Crystal; System; Method; Remark; ΔEB(F 1s) relative to gas-phase C₄F₆, F bonded to C at 1.31 Å [eV]
monoclinic HfO₂(001) hydroxylated to 7.6 bridged OH groups/nm²; "F atom (in C4HF6; bonded to C; F-C 1.30 Å; one of 2 alike) of reacted hexafluorobutadiene (turned into C4HF6 (with H from the slab, on Hf and O)), surface coverage 0.95 nm⁻²"; PBEsol ΔSCF on r²SCAN+rVV10 geometries; "not checked against measurements; other products may be lower"; -0.68
clean (-111)-oriented monoclinic ZrO₂ surface; "F atom (bonded to C; F-C 1.31 Å; one of 2 alike) of intact adsorbed hexafluorobutadiene, surface coverage 0.75 nm⁻²"; PBEsol ΔSCF on r²SCAN+rVV10 geometries; "not checked against measurements; at best metastable, as a reacted form is lower"; -1.48